First-principles data

formula  symmetry  case  method  result
Cl12Na2Pb5  C2/m  -  r2SCAN+rVV10  total magnetic moment per atom 0.00 μ_B/atom
Mn4O24Te4Y2Zn  P-1  -  r2SCAN+U  largest atomic magnetic moment 2.54 Bohr magnetons; magnetisation μ0M 0.00 T; ferromagnetic stabilization energy relative to the lowest competing magnetic order -1 meV per magnetic atom
Sc2RuAl  Fm-3m  (110) surface  r2SCAN  vacuum work function 3.80 eV
F11NTa2Zn2  Cmmm  -  G0W0 from r2SCAN, before the exciton  theoretical Eg (G0W0, no excitonic correction) 6.73 eV